Computed values

amorphous InGaZnO4, O atom (neighbours Ga at 1.99 Å (which has 5 O), In at 2.12 Å (6 O), In at 2.19 Å (6 O), In at 2.19 Å (6 O)), defect-free, quenched sample 6, 1 eV broadening, energy scale calibrated to ZnO's measured peak / r2SCAN with a full core hole (remark: not checked against measurements; a learned potential made the glass) / absolute height of the 1st of 3 peaks in the oxygen K-edge absorption spectrum 1.26 Mb / O K-edge XANES peak height (absolute cross section, 2nd of 3 peaks) 0.78 Mb / O K-edge XANES intensity at the top of peak 3 of 3 (as a cross section) 0.77 Mb